DFT results

Within an optimally tuned hybrid (PBE-based), chalcopyrite copper gallium telluride is found to have a tuned fraction of short-range exact exchange of 27.7 % and a second central moment of the Wannier function used in the tuning procedure of 6.95 Å².
hafnium telluride (Hf3Te4) [P63/m] was studied in r²SCAN+rVV10, where its degree of elongation of the equilibrium particle shape equals 1.16, its degree of flatness of the equilibrium particle shape equals 1, its percentage of total facet area from the dominant form in the equilibrium morphology equals 53 %, its average surface energy γ_avg of the Wulff particle equals 0.761 J m-2, its formation energy of a 5 nm nanoparticle equals -0.702 eV per atom and its Wulff crystal sphericity equals 0.95.
calcium zinc nickel oxide (CaZn7Ni8O16) [R-3m] was studied in r²SCAN+U, where its magnetic moment equals 0.00 μB/atom.
Within DFT-r2SCAN, the La-Co-Pb compound La6CoPb2 [Fm-3m] is found to have a rigidity modulus of 21 GPa and a Young's modulus E of 54 GPa.
Within r²SCAN+rVV10, aluminum nitride (AlN) (remark: no self-trapped carrier was found) is found to have a hole self-trapping energy of 0.00 eV.
the Cr-Ni-Sn compound CrNi6Sn [P-6m2] was studied in DFT-r2SCAN, where its E_f equals -0.01 eV per atom.
Within DFT-r2SCAN, Ti6MoRh5 [Cmmm] is found to have a V/N of 14.8 A^3/atom.
zirconium selenide (ZrSe) [P4/nmm] was studied in DFT-r2SCAN, where its magnetic moment equals 0.00 μB/atom.
titanium molybdenum carbide (Ti4MoC5) [R-3m] was studied in DFT-r2SCAN, where its magnetic moment equals 0.00 μB/atom.
The (1 1 0) face of Ni-Ir compound NiIr2 [Immm] was studied in RPBE, where its RPBE molecular adsorption energy of N2 equals -0.26 eV.
Within DFT-r2SCAN, La3VO6 [Cmc21] is found to have a crystallographic density Dx of 5.85 g/cm^3, a ΔE vs. competing phases of 68 meV atom⁻¹ and a cohesion energy of 6.77 eV per atom.
Within DFT-r2SCAN, ZrZn2In [P4/mmm] is found to have a magnetic moment of 0.00 μB/atom.